At the DFT (r2SCAN) level, AlB2-type MgB2 shows a width of the spectral range with hyperbolic behavior of 0.00 eV, a chroma √(a*² + b*²) of 20, a L* colour parameter of 78, a red–green coordinate a* of 6, a yellowness (b*) of 18.7 and a minimum principal-axis plasma energy ħω_p,min of 6.74 eV. According to DFT (r2SCAN), the scandium rhodium telluride Sc6RhTe2 (space group P-62m) has a width of the spectral range with hyperbolic behavior of 0.00 eV, a chroma √(a*² + b*²) of 10, a L* colour parameter of 72, a red–green coordinate a* of 7, a yellowness (b*) of 7 and a minimum principal-axis plasma energy ħω_p,min of 1.48 eV. At the DFT (r2SCAN) level, La2YO3 (space group P-3m1) shows a width of the spectral range with hyperbolic behavior of 0.00 eV, a chroma √(a*² + b*²) of 25, a L* colour parameter of 88, a red–green coordinate a* of -9, a yellowness (b*) of 24 and a minimum principal-axis plasma energy ħω_p,min of 4.57 eV. At the DFT (r2SCAN) level, Ca2PrRh (space group Cmcm) shows a width of the spectral range with hyperbolic behavior of 0.00 eV, a chroma √(a*² + b*²) of 3, a L* colour parameter of 78, a red–green coordinate a* of 3, a yellowness (b*) of 0.0 and a minimum principal-axis plasma energy ħω_p,min of 1.85 eV. At the r2SCAN+rVV10 level, In4SbAs3 (space group P-43m) shows a width of the spectral range with hyperbolic behavior of 0.00 eV, a chroma √(a*² + b*²) of 3, a L* colour parameter of 68, a red–green coordinate a* of 1, a yellowness (b*) of 2 and a solar absorptivity of a planar surface of 63 %. At the DFT (r2SCAN) level, Sc2Pt4GaGe (space group Amm2) shows a width of the spectral range with hyperbolic behavior of 0.00 eV, a chroma √(a*² + b*²) of 3, a L* colour parameter of 76, a red–green coordinate a* of -1, a yellowness (b*) of 3 and a minimum principal-axis plasma energy ħω_p,min of 2.54 eV. At the DFT (r2SCAN) level, C38-type MnAlGe shows a width of the spectral range with hyperbolic behavior of 0.00 eV, a chroma √(a*² + b*²) of 1, a L* colour parameter of 74.3, a red–green coordinate a* of -1, a yellowness (b*) of 1 and a minimum principal-axis plasma energy ħω_p,min of 3.60 eV. According to DFT (r2SCAN), Sr3PtZn3 intermetallic (space group C2/m) has a width of the spectral range with hyperbolic behavior of 0.00 eV, a chroma √(a*² + b*²) of 2, a L* colour parameter of 78.3, a red–green coordinate a* of 1, a yellowness (b*) of 2 and a minimum principal-axis plasma energy ħω_p,min of 2.29 eV. According to DFT (r2SCAN), Ho2MnOs3 intermetallic (space group R-3m) has a width of the spectral range with hyperbolic behavior of 0.00 eV, a chroma √(a*² + b*²) of 5, a L* colour parameter of 83.3, a red–green coordinate a* of 0.00, a yellowness (b*) of 5 and a minimum principal-axis plasma energy ħω_p,min of 2.57 eV. According to r2SCAN+rVV10, YCo2Si2 (space group I4/mmm) has a width of the spectral range with hyperbolic behavior of 0.00 eV, a chroma √(a*² + b*²) of 7, a L* colour parameter of 71, a red–green coordinate a* of 7, a yellowness (b*) of 1 and a minimum principal-axis plasma energy ħω_p,min of 3.46 eV. According to DFT (r2SCAN), TaNi6In intermetallic (space group P63/mmc) has a width of the spectral range with hyperbolic behavior of 0.00 eV, a chroma √(a*² + b*²) of 2, a L* colour parameter of 82, a red–green coordinate a* of 2, a yellowness (b*) of 0.0 and a minimum principal-axis plasma energy ħω_p,min of 2.04 eV. According to DFT (r2SCAN), Ca2ZnGa3 intermetallic (space group P-6m2) has a width of the spectral range with hyperbolic behavior of 0.00 eV, a chroma √(a*² + b*²) of 16, a L* colour parameter of 84.3, a red–green coordinate a* of -6, a yellowness (b*) of 14 and a minimum principal-axis plasma energy ħω_p,min of 4.17 eV. According to r2SCAN+rVV10, the zirconium telluride ZrTe (space group P-6m2) has a width of the spectral range with hyperbolic behavior of 0.00 eV, a chroma √(a*² + b*²) of 2, a L* colour parameter of 71.5, a red–green coordinate a* of -1, a yellowness (b*) of 2 and a solar absorptivity of a planar surface of 53 %. According to DFT (r2SCAN), HfCrSi (space group Pnma) has a width of the spectral range with hyperbolic behavior of 0.00 eV, a chroma √(a*² + b*²) of 0.0, a L* colour parameter of 75.3, a red–green coordinate a* of 0.00, a yellowness (b*) of 0.0 and a minimum principal-axis plasma energy ħω_p,min of 1.32 eV. According to DFT (r2SCAN), BaIn2Al2 intermetallic (space group I4/mmm) has a width of the spectral range with hyperbolic behavior of 0.08 eV, a chroma √(a*² + b*²) of 4, a L* colour parameter of 82.4, a red–green coordinate a* of 0.00, a yellowness (b*) of -4 and a minimum principal-axis plasma energy ħω_p,min of 2.44 eV. At the DFT (r2SCAN) level, FeCo5Al4 intermetallic (space group R-3m) shows a width of the spectral range with hyperbolic behavior of 0.02 eV, a chroma √(a*² + b*²) of 5, a L* colour parameter of 78.6, a red–green coordinate a* of -5, a yellowness (b*) of 0.0 and a minimum principal-axis plasma energy ħω_p,min of 0.34 eV. At the DFT (r2SCAN) level, the cobalt tin silicide CoSnSi (space group F-43m) shows a width of the spectral range with hyperbolic behavior of 0.00 eV, a chroma √(a*² + b*²) of 9, a L* colour parameter of 71.8, a red–green coordinate a* of -7, a yellowness (b*) of -6 and a minimum principal-axis plasma energy ħω_p,min of 5.82 eV. At the r2SCAN+rVV10 level, the lanthanum copper antimonide La2CuSb4 (space group P-4m2) shows a width of the spectral range with hyperbolic behavior of 0.36 eV, a chroma √(a*² + b*²) of 1, a L* colour parameter of 69.4, a red–green coordinate a* of 1, a yellowness (b*) of 1 and a minimum principal-axis plasma energy ħω_p,min of 1.36 eV. According to r2SCAN+D4, TiW5 intermetallic (space group Cmmm) has a width of the spectral range with hyperbolic behavior of 0.00 eV, a chroma √(a*² + b*²) of 3, a L* colour parameter of 79, a red–green coordinate a* of 1, a yellowness (b*) of 3 and a minimum principal-axis plasma energy ħω_p,min of 6.15 eV. At the r2SCAN+rVV10 level, L10-ordered MnGa shows a width of the spectral range with hyperbolic behavior of 0.00 eV, a chroma √(a*² + b*²) of 2, a L* colour parameter of 74, a red–green coordinate a* of 2, a yellowness (b*) of 0.0 and a minimum principal-axis plasma energy ħω_p,min of 3.21 eV. According to DFT (r2SCAN), Fe7Ni2 intermetallic (space group P-3m1) has a width of the spectral range with hyperbolic behavior of 0.00 eV, a chroma √(a*² + b*²) of 4, a L* colour parameter of 81, a red–green coordinate a* of 1, a yellowness (b*) of 4 and a minimum principal-axis plasma energy ħω_p,min of 6.45 eV. According to DFT (r2SCAN), Ru3IrO8 (space group Immm) has a width of the spectral range with hyperbolic behavior of 0.00 eV, a chroma √(a*² + b*²) of 27, a L* colour parameter of 61, a red–green coordinate a* of 22, a yellowness (b*) of 16 and a minimum principal-axis plasma energy ħω_p,min of 2.43 eV. At the DFT (r2SCAN) level, the hafnium zinc nitride Hf3Zn3N (space group Fd-3m) shows a width of the spectral range with hyperbolic behavior of 0.00 eV, a chroma √(a*² + b*²) of 6, a L* colour parameter of 76, a red–green coordinate a* of 0.00, a yellowness (b*) of 6 and a minimum principal-axis plasma energy ħω_p,min of 2.02 eV. At the DFT (r2SCAN) level, Ti6Re5Sn intermetallic (space group Immm) shows a width of the spectral range with hyperbolic behavior of 0.00 eV, a chroma √(a*² + b*²) of 2, a L* colour parameter of 79, a red–green coordinate a* of -1, a yellowness (b*) of 2 and a minimum principal-axis plasma energy ħω_p,min of 3.01 eV. At the DFT (r2SCAN) level, D019 Ti3Ga (space group P63/mmc) shows a width of the spectral range with hyperbolic behavior of 0.00 eV, a chroma √(a*² + b*²) of 3, a L* colour parameter of 79, a red–green coordinate a* of 0.00, a yellowness (b*) of 3 and a minimum principal-axis plasma energy ħω_p,min of 1.95 eV. According to DFT (r2SCAN), Co3Sn2S2 (space group R-3m) has a width of the spectral range with hyperbolic behavior of 0.00 eV, a chroma √(a*² + b*²) of 1, a L* colour parameter of 71.5, a red–green coordinate a* of 1, a yellowness (b*) of 0.0 and a solar absorptivity of a planar surface of 54 %. At the DFT (r2SCAN) level, the strontium germanide Sr5Ge3 (space group I4/mcm) shows a width of the spectral range with hyperbolic behavior of 0.00 eV, a chroma √(a*² + b*²) of 6, a L* colour parameter of 74, a red–green coordinate a* of -4, a yellowness (b*) of -4 and a solar absorptivity of a planar surface of 59 %. According to DFT (r2SCAN), ScHfPt6 (space group P63/mmc) has a width of the spectral range with hyperbolic behavior of 0.00 eV, a chroma √(a*² + b*²) of 1, a L* colour parameter of 78.9, a red–green coordinate a* of 0.00, a yellowness (b*) of -1 and a minimum principal-axis plasma energy ħω_p,min of 3.55 eV. According to DFT (r2SCAN), the cobalt aluminum boride Co3Al2B2 (space group Cmmm) has a width of the spectral range with hyperbolic behavior of 0.00 eV, a chroma √(a*² + b*²) of 3, a L* colour parameter of 71, a red–green coordinate a* of 0.00, a yellowness (b*) of 3 and a minimum principal-axis plasma energy ħω_p,min of 3.02 eV. At the DFT (r2SCAN) level, the scandium palladium telluride Sc7Pd2Te2 (space group Imm2) shows a width of the spectral range with hyperbolic behavior of 0.00 eV, a chroma √(a*² + b*²) of 9, a L* colour parameter of 69, a red–green coordinate a* of 7, a yellowness (b*) of 6 and a minimum principal-axis plasma energy ħω_p,min of 0.84 eV. According to DFT (r2SCAN), SrCu4Si (space group Cmmm) has a width of the spectral range with hyperbolic behavior of 0.00 eV, a chroma √(a*² + b*²) of 11, a L* colour parameter of 80, a red–green coordinate a* of 2, a yellowness (b*) of 11 and a minimum principal-axis plasma energy ħω_p,min of 4.66 eV. According to DFT (r2SCAN), Ba3Pd2Au3 (space group Cmcm) has a width of the spectral range with hyperbolic behavior of 0.00 eV, a chroma √(a*² + b*²) of 2, a L* colour parameter of 68, a red–green coordinate a* of 2, a yellowness (b*) of 0.0 and a minimum principal-axis plasma energy ħω_p,min of 1.95 eV.